First-principles data

- an adlayer of MeCp on Ir(100), 1.19 nm² cell: rev-vdW-DF2 electron work function at a surface coverage of 0.8 nm⁻² 4.80 eV, adsorbate Bader charge, averaged over the adlayer, at 0.8 adsorbates/nm² -0.11 e, electron work function at a surface coverage of 1.7 nm⁻² 4.21 eV, adsorbate Bader charge, averaged over the adlayer, at 1.7 adsorbates/nm² -0.19 e, electron work function at a surface coverage of 2.5 nm⁻² 3.85 eV, adsorbate Bader charge, averaged over the adlayer, at 2.5 adsorbates/nm² -0.28 e
- α-cristobalite SiO2(101) with 4.9 single silanols per nm², surface O atom (bonded to Si, and to Ru of the adsorbate; 0.3 Å below the adsorbate-free surface's top heavy atom) beside the adsorbed product of the step O-Ru(C5H5)* + H2O + H2O → O-Ru(OH)* + CpH + H2O (earlier: RuCp2 binds at O-H and loses Cp as CpH), coverage 0.61 per nm²: r2SCAN+rVV10 (remark: the product may have lower forms) O-Si bond distance 1.59 Å, O–Ru(ads) bond length 1.94 Å
- second intermediate in the aqueous cleavage of the Si-N bond of SiF2-NH in the ring SiF2NH(SiH2NH) (a cluster model of silicon nitride) by F⁻, 3 further explicit waters, etchant at 1 mol/L, associative path; at this point: adduct: B3LYP-D4/C-PCM r(Si–N_leaving) 1.722 Å
- interstitial-type O defect near the boundary of non-crystalline Al2O3 on non-crystalline In3GaZn2O8, In3GaZn2O8 (amorphous), 2.8 Å in from interface 1, first coordination shell 1 In + 1 O + 1 Zn at defect charge +2 vs. 1 Al + 2 In + 1 Zn at -2: TASK (remark: one site in one model; not converged with the cell's size; its depth differs with its charge; the same calculation in HSE06 missed its lab check) effective electron correlation energy, U_eff, of the defect in charge state 0 0.71 eV, effective electron correlation energy, U_eff, of the defect in charge state -1 -1.29 eV
- intermediate in the gas-phase formation of Nb(CH3)2Cl3 and Al(CH3)2Cl from Nb(CH3)Cl4 and Al(CH3)3 via ligand exchange, singlet state, after bond formation but before bond cleavage: r2SCAN-D4//ωB97X-D3(BJ) (remark: not checked against measurements) enthalpy change from the free reactants at 298 K -47.1 kJ/mol
- gas-phase ion-pair formation e⁻ + W(NtBu)(NMe2) → W(NtBu)⁻ + NMe2⁺ (rearranged) + e⁻: r2SCAN-D4//ωB97X-D3(BJ) (remark: not checked against measurements; a ground state's spin is unsure) thermodynamic threshold (T = 0 K) 8.94 eV
- amorphous In-Ga-O with In:Ga = 1:5, Ga atom (bonded to 4 O; 2.90 Å from the defect) at an O vacancy (charge +2; the missing O was bonded to 1 In and 2 Ga; nearest metals Ga at 2.2 Å, In at 2.3 Å, Ga at 2.7 Å, Ga at 2.9 Å and Ga at 3.3 Å): LAK on r2SCAN geometries (remark: such values missed their lab check; a learned potential made the glass) ⁷¹Ga quadrupolar coupling constant C_Q 27.7 MHz
- cubic GaP, Ru incorporated on the Ga sublattice, charge -1, spin 1, about C3v symmetry, nucleus: P with 4 Ga at 2.35 to 2.37 Å, 5.95 Å from the atom with the most spin, mean of 6 alike: DD-PBE0 on HSE06 geometries (remark: the ground state is unsure) site spin magnetisation (Voronoi-cell integration) 0.024 electrons
- aqueous conversion of [Ce(C2O4)3(H2O)2]³⁻ (distorted dodecahedral, doublet, ligand bound by 6 carboxyl O) to [Ce(C2O4)3(H2O)3]³⁻ (capped square antiprismatic, doublet, ligand bound by 6 carboxyl O), balanced by liquid water; ligand, in any protonation state: oxalate: ωB97M-V/SMD//B3LYP-D4 with no outer waters (remark: not checked against measurements) standard Gibbs energy change at 25 °C 14.5 kJ/mol
- an adlayer of hfac on Al/Cu-terminated θ-CuAl2(101), 1.88 nm² cell, hfac: hexafluoroacetylacetonate: r2SCAN+rVV10//rev-vdW-DF2 (remark: not checked against measurements; the surface itself rearranges) average formation energy ΔE_form per adsorbed species at 0.5 adsorbates/nm², with gaseous H2O, CH4, HF and H2 as references 8.07 eV, average formation energy ΔE_form per adsorbed species at 2.1 adsorbates/nm², with gaseous H2O, CH4, HF and H2 as references 8.23 eV, average formation energy ΔE_form per adsorbed species at 2.7 adsorbates/nm², with gaseous H2O, CH4, HF and H2 as references 8.29 eV
- amorphous Ga-Zn oxide (Ga:Zn = 2:1), Ga atom (bonded to 5 O; 2.75 Å from the defect) at interstitial H (charge -1; as H on metal; nearest metals Ga at 1.5 Å, Ga at 2.6 Å, Ga at 2.8 Å, Ga at 3.1 Å and Zn at 3.1 Å): r²SCAN (remark: such values missed their lab check; a learned potential made the glass; usually not the lowest form at this charge; includes a lasting rearrangement of the glass) ⁷¹Ga quadrupolar coupling constant C_Q 14.9 MHz, quadrupole asymmetry parameter η 0.69
- the aqueous cleavage of the Ge-Ge bond of GeH(GeH3)(OH)-GeH3 (a cluster model of germanium) by HF with H3O⁺, 3 further explicit waters, etchant at 1 mol/L, its parts already together, associative path: PBE0-D3(BJ)/SMD//B3LYP-D4 (remark: this method missed its lab check; in ωB97M-V/SMD it lies below a neighboring minimum, so is no barrier from that side) G_rel of the 3rd TS (H transfer, T = 25 °C, zero at separated reactants) 138.3 kJ/mol
- reaction Ni(tmeda)Cl2* → Ni(CH3N(CH2)CH2CH2N(CH3)CH3)Cl2* + H* on Ni/Si-terminated NiSi(111) precovered with 2.6 N(CH3)2 per nm², 1.54 nm² cell, tmeda: tetramethylethylenediamine: optB88-vdW//rev-vdW-DF2 (remark: the same calculation in rev-vdW-DF2 missed its lab check on clean surfaces' barriers; an adsorbed state may be short-lived; the barrier may be too low, as DFT didn't follow the whole path) barrier height from the adsorbed reactant to the transition state 1.29 eV
- GaAlAs2:C (P-4m2, [C] = 6.8×10²⁰ cm⁻³, 6.25% of Al sites), ordered alloy, periodic dopants in charge state q = 0, undoped lattice parameters from r2SCAN, w/o SOC: TASK on r2SCAN geometries (remark: not checked against measurements) conduction valley offset ΔEΓ from the band edge (undoped host) 0.160 eV, Gamma-valley energy shift with respect to the CB edge due to doping 0.171 eV, energy of the conduction valley at 0.94 of the way from Γ to M relative to the band edge in the undoped host 0.352 eV, change upon doping in the energy offset from the CBM of the conduction valley at fractional position 0.94 on the path from Γ to M 0.046 eV
- aqueous Ge-O scission with HF as the etching species (Ge(OH)3-OGe(OH)3 cluster for GeO2), 1 further explicit water, etchant at 1 mol/L, associative path: ωB97M-V/C-PCM//B3LYP-D4 (remark: this method missed its lab check) ΔG‡ of TS4 (Ge–O bond scission) measured from the separated reactants at 25 °C 11.9 kJ/mol, ΔG of the product complex vs. separated reactants (25 °C) 14.4 kJ/mol
- Cu (Fm-3m), cleavage through a sheet of Pd on Cu sites in the (100) plane, 3.92 Pd per nm² or 1 per 4 primitive cells of the plane, neutral cell, cut between atomic planes 1.79 Å apart: r²SCAN tensile stress across the cleavage plane when rigidly opened by 0.25 Å 18.3 GPa, tensile stress across the cleavage plane when rigidly opened by 0.45 Å 23.1 GPa, tensile stress across the cleavage plane when rigidly opened by 0.55 Å 23.7 GPa, tensile stress across the cleavage plane when rigidly opened by 0.65 Å 23.3 GPa, tensile stress across the cleavage plane when rigidly opened by 0.9 Å 20.3 GPa, tensile stress across the cleavage plane when rigidly opened by 1.4 Å 12.3 GPa
- O vacancy complexed with NH near the a-SiO2/β-Ga2O3(-201) heterointerface, at a depth of 1.0 Å inside the β-Ga2O3, measured from interface 1: HSE06 (remark: one site in one model; the passivant doesn't stay bonded at the defect) net spin moment, q = +5 1 μB, maximum on-site spin moment from Hirshfeld partitioning, on N, charge state +5 0.64 μB
- the gas-phase dissociative electron attachment e⁻ + ScCl2(NiPr2) → ScCl2 + NiPr2⁻: B2GP-PLYP-D3(BJ)//ωB97X-D3(BJ) (remark: not checked against measurements) thermodynamic threshold (T = 0 K) 3.54 eV
- adsorbate-free wurtzite-structure ZnO(10-10), ordered monolayer of the alcohol C18H38O (R-OH → RO* + H*, R = octadecyl, H* on a surface anion), coverage 4.47 molecules nm⁻², 3 per surface cell: r2SCAN+rVV10 on rev-vdW-DF2 geometries (remark: this kind of calculation missed its lab check; such changes were mostly too negative; protons moved, so the layer isn't quite the equation's product) work function shift relative to the uncoated surface, from the vacuum potential step in the absence of band bending -0.93 eV
- shorted thin-film capacitor of wurtzite-structured Al0.67Sc0.33N(0001) with Ti-terminated TiN(111) as top and bottom electrodes, 8 cation planes, ordered zigzag-chain alloy, strained rock-salt TiN (film lattice), abrupt monodomain, Ta replacing the metal of the top electrode's first plane, P toward the top interface: PBEsol on r2SCAN+rVV10 geometries (remark: the same calculation in HSE06 missed its lab check; the electrode is strained by up to 5.6%) EC − EF at the interface that the polarisation points away from 0.51 eV, electron Schottky barrier height with polarization pointing toward the interface 1.33 eV, hole injection barrier at the electrode from which the polarization points away 2.38 eV, Schottky barrier for holes ΦBp (P toward the contact) 1.56 eV
- rutile O2Sn, Os incorporated on the Sn sublattice, net spin moment: 1 μB for charge +3, 0 μB for charge +2: HISS (remark: such values missed their lab check) structural relaxation energy of the q = +3 state from the atomic positions of the q = +2 state 0.82 eV, Huang–Rhys S of the final charge state +3 after a vertical transition at the geometry of charge state +2 21, effective phonon energy at charge +3, +3/+2 configuration coordinate 31 meV, structural relaxation energy of the q = +2 state from the atomic positions of the q = +3 state 0.87 eV, Huang–Rhys S of the final charge state +2 after a vertical transition at the geometry of charge state +3 22, effective phonon energy at charge +2, +3/+2 configuration coordinate 32 meV
- clean (10-10) surface of GaN, Cl atom (in AlCl2; bonded to Al) of reacted AlCl3 (split into AlCl2 (on Ga and N) and Cl (on Ga)), at a coverage of 1.01/nm²: PBEsol ΔSCF on r2SCAN+rVV10 geometries (remark: not checked against measurements; other products may be lower) Cl 2p3/2 core-level shift (CLS) from the line of Cl bound to Al in gas-phase AlCl3 -2.04 eV
- 4H-SiC (P63mc), S on C's site next to interstitial N, 4H polytype, charge 0, spin 1/2, on the hexagonal site of C, about C1 symmetry, nucleus: S with 1 N at 1.59 Å and 3 Si at 2.07 to 2.37 Å, part of the defect, 2.14 Å from the atom with the most spin: HSE06 (remark: this charge is never the stable one; the isotropic part lacks core polarization) smallest-magnitude principal component of A(³³S) 31.6 MHz, ³³S HFC tensor principal component (intermediate in magnitude) 33.2 MHz, largest-magnitude principal component of A(³³S) 38.8 MHz
- bilayer of H-MoSeTe (Te-Mo-Se from the bottom) on H-MoSeTe (Se-Mo-Te from the bottom) in AbA BaB stacking, sites labeled bottom to top, uppercase for anions and lowercase for cations: LDA (remark: not checked against measurements) valence-band maximum (VBM) vs. vacuum above the slab -5.680 eV, EC − E_vac,top -4.614 eV